Simulation summary

Mg$_5$Pd$_{10}$Si$_{16}$ in F$\bar{4}$3m, no. 216, conduction-band electrons by r2SCAN + spin-orbit coupling (remark: The undoped crystal's own electrons and holes change the coefficient by 10 μV/K or more up to 10²¹ per cm³ at 300 K, up to 10²¹ at 600 K and up to 10²¹ at 900 K, and the second set's often at heavier doping and lower temperature too. Those values hang on the overlap, and on giving electrons and holes the same relaxation time. HSE06 gives these bands no gap) → S at carrier concentration 1e+18 cm⁻³ and T = 600 K -51 uV/K, S at carrier concentration 1e+19 cm⁻³ and T = 600 K -51 uV/K, S at carrier concentration 1e+20 cm⁻³ and T = 600 K -54 uV/K, S at carrier concentration 1e+21 cm⁻³ and T = 600 K -46 uV/K
Pb$_2$CdUO$_6$ in P2$_1$/c, no. 14, p-type conduction by r2SCAN + spin-orbit coupling → S at carrier concentration 1e+18 cm⁻³ and T = 600 K 715 uV/K, S at carrier concentration 1e+19 cm⁻³ and T = 600 K 517 uV/K, S at carrier concentration 1e+20 cm⁻³ and T = 600 K 321 uV/K, S at carrier concentration 1e+21 cm⁻³ and T = 600 K 139 uV/K
Ba$_2$CaWN$_4$ in Fddd, no. 70, conduction-band electrons by r2SCAN + spin-orbit coupling → S at carrier concentration 1e+18 cm⁻³ and T = 600 K -688 uV/K, S at carrier concentration 1e+19 cm⁻³ and T = 600 K -490 uV/K, S at carrier concentration 1e+20 cm⁻³ and T = 600 K -295 uV/K, S at carrier concentration 1e+21 cm⁻³ and T = 600 K -116 uV/K
rock-salt GaN in Fm-3m, electrons by HSE06 + spin-orbit coupling → S at carrier concentration 1e+18 cm⁻³ and T = 600 K -503 uV/K, S at carrier concentration 1e+19 cm⁻³ and T = 600 K -307 uV/K, S at carrier concentration 1e+20 cm⁻³ and T = 600 K -130 uV/K
SmMgGa in P$\bar{6}$2m, no. 189, conduction-band electrons by HSE06 hybrid DFT → S at carrier concentration 1e+18 cm⁻³ and T = 600 K -29 uV/K, S at carrier concentration 1e+19 cm⁻³ and T = 600 K -29 uV/K, S at carrier concentration 1e+20 cm⁻³ and T = 600 K -32 uV/K, S at carrier concentration 1e+21 cm⁻³ and T = 600 K -42 uV/K
Ba$_2$CaGa$_2$P$_4$ in C2/m, no. 12, p-type conduction by HSE06 + spin-orbit coupling → S at carrier concentration 1e+18 cm⁻³ and T = 600 K 688 uV/K, S at carrier concentration 1e+19 cm⁻³ and T = 600 K 493 uV/K, S at carrier concentration 1e+20 cm⁻³ and T = 600 K 295 uV/K, S at carrier concentration 1e+21 cm⁻³ and T = 600 K 105 uV/K
ordered Hf$_{0.5}$Ti$_{0.5}$O$_2$ in I4$_1$md, no. 109, conduction-band electrons by HSE06 + spin-orbit coupling → S at carrier concentration 1e+18 cm⁻³ and T = 600 K -837 uV/K, S at carrier concentration 1e+19 cm⁻³ and T = 600 K -639 uV/K, S at carrier concentration 1e+20 cm⁻³ and T = 600 K -441 uV/K, S at carrier concentration 1e+21 cm⁻³ and T = 600 K -244 uV/K
Sr$_3$TeSe$_2$ in P$\bar{3}$m1, no. 164, p-type conduction by r2SCAN + spin-orbit coupling → S at carrier concentration 1e+18 cm⁻³ and T = 600 K 542 uV/K, S at carrier concentration 1e+19 cm⁻³ and T = 600 K 346 uV/K, S at carrier concentration 1e+20 cm⁻³ and T = 600 K 167 uV/K, S at carrier concentration 1e+21 cm⁻³ and T = 600 K 61 uV/K